We ran HISS+SOC on the PtY3Mg3Si2(10-10) surface (space group No. 189) (18.6 Å thick) and found that its calculated bandgap energy is 0.0 eV.